| Compound | Symmetry | Method | Remark | Highest phonon wavenumber at q = 0 (without LO–TO splitting) [cm-1] |
|---|---|---|---|---|
| trigonal Ba2MnZnO2SeS | P3m1 | MACE-MPA-0 (machine-learned potential) | without LO-TO splitting | 579 |